free pair of neutral sodium and chromium atoms, lowest-energy state found, separate α and β spatial orbitals; scalar-relativistic r2SCAN; net number of unpaired spins (1.6 Å apart) 5; net number of unpaired spins (1.8 Å apart) 5; net number of unpaired spins (2 Å apart) 5
free pair of neutral lithium and arsenic atoms, lowest-energy state found, separate α and β spatial orbitals; scalar-relativistic r2SCAN; net number of unpaired spins (0.1 Å apart) 0.00; net number of unpaired spins (0.125 Å apart) 0.00; net number of unpaired spins (0.15 Å apart) 0.00; net number of unpaired spins (0.2 Å apart) 0.00; net number of unpaired spins (0.25 Å apart) 0.00; net number of unpaired spins (0.3 Å apart) 0.00
free pair of neutral hydrogen and krypton atoms, lowest-energy state found, separate α and β spatial orbitals; scalar-relativistic r2SCAN; net number of unpaired spins (1.2 Å apart) 1; net number of unpaired spins (1.3 Å apart) 1; net number of unpaired spins (1.4 Å apart) 1; net number of unpaired spins (1.5 Å apart) 1; net number of unpaired spins (1.6 Å apart) 1; net number of unpaired spins (1.8 Å apart) 1
an isolated pair of neutral Li and Mo atoms, lowest electronic state found, spin-unrestricted; scalar-relativistic r2SCAN (remark: spin-contaminated, so the true ground state's may differ); net number of unpaired spins (2.4 Å apart) 5
free pair of neutral antimony and platinum atoms, lowest-energy state found, separate α and β spatial orbitals; scalar-relativistic ωB97M-V (remark: unlike r2SCAN's); net number of unpaired spins (0.6 Å apart) 3; net number of unpaired spins (1.2 Å apart) 1
an isolated pair of neutral Zn and Se atoms, lowest electronic state found, spin-unrestricted; scalar-relativistic r2SCAN; net number of unpaired spins (1.2 Å apart) 0.00; net number of unpaired spins (1.3 Å apart) 0.00; net number of unpaired spins (1.4 Å apart) 0.00; net number of unpaired spins (1.5 Å apart) 0.00; net number of unpaired spins (1.6 Å apart) 0.00; net number of unpaired spins (1.8 Å apart) 0.00
an isolated pair of neutral Al and Ni atoms, lowest electronic state found, spin-unrestricted; scalar-relativistic r2SCAN; net number of unpaired spins (0.5 Å apart) 3; net number of unpaired spins (0.6 Å apart) 3; net number of unpaired spins (0.7 Å apart) 3; net number of unpaired spins (0.8 Å apart) 3; net number of unpaired spins (1 Å apart) 1; net number of unpaired spins (1.1 Å apart) 1
free pair of neutral fluorine and lead atoms, lowest-energy state found, separate α and β spatial orbitals; scalar-relativistic LDA (remark: unlike r2SCAN's); net number of unpaired spins (0.35 Å apart) 3; net number of unpaired spins (0.6 Å apart) 1; net number of unpaired spins (0.9 Å apart) 1
an isolated pair of neutral Li and Ca atoms, lowest electronic state found, spin-unrestricted; scalar-relativistic ωB97M-V (remark: unlike r2SCAN's); net number of unpaired spins (0.7 Å apart) 1; net number of unpaired spins (1.1 Å apart) 1; net number of unpaired spins (1.2 Å apart) 1; net number of unpaired spins (1.3 Å apart) 1; net number of unpaired spins (1.4 Å apart) 1; net number of unpaired spins (1.5 Å apart) 1
free pair of neutral hydrogen and cesium atoms, lowest-energy state found, separate α and β spatial orbitals; scalar-relativistic r2SCAN; net number of unpaired spins (0.2 Å apart) 2; net number of unpaired spins (0.3 Å apart) 2; net number of unpaired spins (0.35 Å apart) 2; net number of unpaired spins (0.4 Å apart) 2; net number of unpaired spins (0.6 Å apart) 0.00; net number of unpaired spins (0.7 Å apart) 0.00
free pair of neutral vanadium and cesium atoms, lowest-energy state found, separate α and β spatial orbitals; scalar-relativistic r2SCAN; net number of unpaired spins (2.2 Å apart) 6; net number of unpaired spins (2.4 Å apart) 6; net number of unpaired spins (2.6 Å apart) 6; net number of unpaired spins (2.8 Å apart) 6
free pair of neutral hydrogen and carbon atoms, lowest-energy state found, separate α and β spatial orbitals; scalar-relativistic PBE0 (remark: unlike r2SCAN's); net number of unpaired spins (0.6 Å apart) 1; net number of unpaired spins (0.7 Å apart) 1; net number of unpaired spins (0.8 Å apart) 1
an isolated pair of neutral O and Ti atoms, lowest electronic state found, spin-unrestricted; scalar-relativistic MP2 (remark: unlike r2SCAN's); net number of unpaired spins (0.45 Å apart) 0.00
an isolated pair of neutral Y and Sn atoms, lowest electronic state found, spin-unrestricted; scalar-relativistic ωB97M-V (remark: unlike r2SCAN's); net number of unpaired spins (2.6 Å apart) 3
free pair of neutral sodium and silver atoms, lowest-energy state found, separate α and β spatial orbitals; scalar-relativistic r2SCAN; net number of unpaired spins (1.3 Å apart) 0.00; net number of unpaired spins (1.4 Å apart) 0.00; net number of unpaired spins (1.5 Å apart) 0.00; net number of unpaired spins (1.6 Å apart) 0.00; net number of unpaired spins (1.8 Å apart) 0.00; net number of unpaired spins (2 Å apart) 0.00
free pair of neutral niobium and xenon atoms, lowest-energy state found, separate α and β spatial orbitals; scalar-relativistic LDA (remark: unlike r2SCAN's); net number of unpaired spins (1.3 Å apart) 1; net number of unpaired spins (1.4 Å apart) 1; net number of unpaired spins (1.5 Å apart) 3; net number of unpaired spins (1.6 Å apart) 3